Calculations on PdGe [P213] (at 5 gigapascals) with HSE12s yield a calculated energy gap of 0.0 eV.
Calculations on WNb3 [Pm-3n] (applied [001]–[110] shear of +1.12%) with optB86b-vdW yield an electronic DOS in a window of about ±0.2 eV centered on the Fermi energy of 1.230 states/eV per atom, an elastic strain energy of -0.048 meV atom⁻¹ and a shear stress component of -0.024 GPa.
With PET-MAD-S 1.6 (machine-learned potential), we obtain for La2CaSbN [P4/mmm] a volume per atom of 25 Å³/atom.
With PBEsol+U+D3(BJ)-ATM, we obtain for Cu2ScLuO2Se2 [P4mm] an ε(0) of 21.
With r²SCAN, we obtain for Zn3Be2Se4Te [R3m] an E_f of -0.8 eV/atom.
With LDA, we obtain for Al7Nb [Fm-3m] an electronic DOS in a window of about ±0.2 eV centered on the Fermi energy of 0.572 states/eV per atom.
Calculations on FePdOTe [P4/nmm] (at 1.5 gigapascals) with N12-SX yield a maximum site-projected spin moment of 3.349 μ_B.
With PBEsol, we obtain for CdTiMg2 [P4/mmm] (remark: not the ground state) an electronic DOS in a window of about ±0.2 eV centered on the Fermi energy of 0.910 states/eV per atom, an average band velocity magnitude at E_F of 3.193 10⁵ m/s, a spin polarisation near the Fermi level of -4.40 %, a Hill shear modulus of 28.76 GPa, a Young's modulus (Voigt–Reuss–Hill average) of 74.87 GPa and a C11 of 72.00 GPa.
With PBEsol, we obtain for YNi2GeP [I4mm] (on the lattice of YRu2GeP) a calculated energy gap of 0.0 eV.
Calculations on YLa3S4 [Cmmm] with MS-B86bl yield an electronic DOS in a window of about ±0.2 eV centered on the Fermi energy of 0.505 states/eV per atom.
With r²SCAN, we obtain for NiVZrHf [P4mm] an electronic DOS in a window of about ±0.4 eV centered on the Fermi energy of 0.879 states/eV per atom, a spin polarisation near the Fermi level of -30.05 %, a max. Γ phonon freq. (computed cell) of 216.3 cm-1 and a maximum site-projected spin moment of 2.027 μ_B.
Calculations on Mo3Nb5 [Cmmm] (at the lattice parameters of V5Mo3) with PBEsol yield a bulk resistivity at room temperature of 4 μΩ-cm.